According to r2SCAN+rVV10, Si2TeS3 in P21 has a modulus of elasticity in shear of 8 GPa and a Young's modulus of elasticity of 20 GPa.

According to r²SCAN, Cs3TaNb2O6F6 in Pc has a modulus of elasticity in shear of 30 GPa and a Young's modulus of elasticity of 76 GPa.

According to r²SCAN, K4BeP2 in R-3m has a modulus of elasticity in shear of 8.8 GPa and a Young's modulus of elasticity of 22.9 GPa.

According to r²SCAN, scandium hafnium nitride (Sc12Hf4N15) in Im-3m has a modulus of elasticity in shear of 170 GPa and a Young's modulus of elasticity of 406 GPa.

According to r²SCAN, copper rhenium oxide (CuRe2O6) in Immm has a modulus of elasticity in shear of 106 GPa and a Young's modulus of elasticity of 274 GPa.

According to r2SCAN+rVV10, the Ba-Sr-Zn-Sn compound BaSr3Zn4Sn19 in R3m has a modulus of elasticity in shear of 17 GPa and a Young's modulus of elasticity of 44 GPa.

At the PBEsol level, LaWB4 in Pbam shows a modulus of elasticity in shear of 185 GPa and a Young's modulus of elasticity of 430 GPa.

At the r2SCAN+rVV10 level, HgGa2Si2Se2 in R-3m shows a modulus of elasticity in shear of 19 GPa and a Young's modulus of elasticity of 47 GPa.

At the r²SCAN level, Cs6CdGeSb4 in P21/m shows a modulus of elasticity in shear of 4 GPa and a Young's modulus of elasticity of 10 GPa.

At the r²SCAN level, the Pd-Zn-In compound Pd5Zn2In2 in P4/mmm shows a modulus of elasticity in shear of 43 GPa and a Young's modulus of elasticity of 117 GPa.

According to r2SCAN+U, sodium vanadium oxide (NaV4O9) in Pc has a modulus of elasticity in shear of 39 GPa and a Young's modulus of elasticity of 94 GPa.

At the r²SCAN level, CuBO2 in I-4m2 shows a modulus of elasticity in shear of 85 GPa and a Young's modulus of elasticity of 225 GPa.